Simulation summary

Within r²SCAN, a ScAuSi(10-11) slab in No. 187 (terminated by a half layer of Au over Si and, on the other side, terminated by a half layer of Au over Sc) is found to have a mean surface energy of 1.57 J/m² and a mean tensile surface stress averaged over directions of 0.5 N/m.
A random solid solution of SnxZr1−xSe2 (x = 0.121) in No. 164 was studied in r2SCAN+rVV10, where its volume equals 25.8 Å³ per atom.
A Te_Al center in zinc aluminum telluride in No. 82 (2b site (0, 0, 0.5), under growth conditions most favorable to the defect) was studied in r2SCAN+rVV10 with HSE06 band edges (remark: further charges may be stable), where its formation energy with Fermi level at valence band top (charge +2) equals 0.93 eV, its formation energy with Fermi level at valence band top (charge +1) equals 0.72 eV, its formation energy with Fermi level at valence band top (charge 0) equals 1.53 eV, its formation energy with Fermi level at valence band top (charge -1) equals 2.84 eV, its formation energy with Fermi level at valence band top (charge -2) equals 4.92 eV and its formation energy with Fermi level at valence band top (charge -3) equals 6.96 eV.
a La4SiAs2(211) slab in No. 122 (terminated by 2 La over 2 La and SiAs and, on the other side, terminated by 2 La over 2 As) was studied in r2SCAN+rVV10, where its mean surface energy equals 1.09 J/m² and its mean tensile surface stress averaged over directions equals 0.7 N/m.
a Zr5Ge3N(0001) slab in No. 193 (terminated by a half layer of Zr2N over Zr3Ge3) was studied in r²SCAN, where its surface energy equals 1.88 J/m².
a Sc3Mg4Al(013) slab in No. 71 (terminated by Sc over Sc and Mg) was studied in r²SCAN, where its work function equals 3.38 eV.
Within r2SCAN with HSE06 band edges, a Cd_Na center in Na4CdU3N8 in No. 166 (3a site (0, 0, 0), in equilibrium with the host's decomposition products) is found to have a formation energy with Fermi level in mid gap of 0.87 eV.
a SiSeS(100) slab in No. 12 (terminated by Se over S, from the bulk band edges) was studied in HSE06, where its electron affinity equals 3.30 eV.
Within r2SCAN+rVV10 with HSE06 band edges, a Mg_Ag center in AgMg2InSe4 in No. 121 is found to have a transition level above valence band (+1/0) of 2.18 eV and a transition level below conduction band (+1/0) of 0.04 eV.
Within r2SCAN+U, a random solid solution of MoxGe1−xO2 (x = 0.75) in No. 136 is found to have a volume of 11.0 Å³ per atom.
Within r²SCAN, a M-LiTa3O8(110) slab (terminated by O over O) is found to have a filled surface states above valence top of 0.38 eV and a tensile surface stress averaged over directions of 0.5 N/m.
An Al_Si center in kyanite (Al2SiO5) in No. 2 (2i site, fractional coordinates 0.31, 0.29, 0.67, growth regime where this defect forms most readily) was studied in r2SCAN with HSE06 band edges (remark: further charges may be stable), where its formation energy with Fermi level at valence band top (charge 0) equals 1.59 eV and its formation energy with Fermi level at valence band top (charge -1) equals 3.56 eV.
an ErCu3Fe4O12(100) slab in No. 204 (terminated by a half layer of Fe over 2 O, from the bulk band edges) was studied in r2SCAN+U (remark: 4f levels left out), where its ionization energy equals 6.58 eV.
Within r2SCAN with HSE06 band edges, a Fe_Mg center in ordered Mg0.5Hg0.25Cd0.25S in No. 121 (in the growth environment that most promotes this defect) (remark: further charges may be stable) is found to have a formation energy with Fermi level in mid gap of 0.15 eV.
Within r2SCAN with HSE06 band edges, a v_Zn center in ordered ZnSe0.875S0.125 in No. 216 (Wyckoff 16e, x = 0.62, y = 0.62, z = 0.62) is found to have a transition level above valence band (-1/-2) of 1.00 eV and a transition level below conduction band (-1/-2) of 1.47 eV.
Within r²SCAN, a bismuth orthoniobate(110) slab in No. 36 (terminated by O over Bi, O and O) is found to have a surface energy of 0.70 J/m².
a chalcopyrite ZnGeSb2(001) slab (terminated by a half layer of Sb over ZnGe, from the bulk band edges) was studied in HSE06, where its electron affinity equals 4.19 eV.
a monostrontium ruthenate(001) slab in No. 12 (terminated by Sr over O) was studied in r²SCAN, where its outer atoms move out from slab middle (Sr) equals -0.57 Å.
A P_Si center in ordered SiSe0.5S1.5 in No. 8 was studied in HSE06, where its transition level above valence band (+1/0) equals 1.89 eV, its transition level below conduction band (+1/0) equals 1.60 eV, its transition level above valence band (0/-1) equals 2.22 eV and its transition level below conduction band (0/-1) equals 1.27 eV.
Within r²SCAN, the (010) surface of WO3 in Pbcm (ending in half a plane of O over half a plane of O and W) is found to have an outer atoms move out from slab middle (O) of 0.14 Å.
Within r2SCAN+rVV10, ScPaTe4 in No. 12 is found to have an exfoliation energy of 17.7 meV/Å², an exfoliation energy of 90 meV/atom, an exfoliation energy from a better stacking of 18.0 meV/Å² and a layer ionisation energy of 5.94 eV.
A random alloy of V0.75Mg0.25B2 in P6/mmm was studied in r²SCAN, where its volume equals 8.1 Å³ per atom.
Within HSE06, the (01-1) surface of Rb4CuSi2O7 in P-1 (ending in O over Rb, from the bulk band edges) is found to have an ionization energy of 4.99 eV.
A v_Sn center in CdSnAsP in No. 24 (in the growth environment that most promotes this defect) was studied in r2SCAN+rVV10 with HSE06 band edges, where its formation energy with Fermi level in mid gap equals 1.59 eV.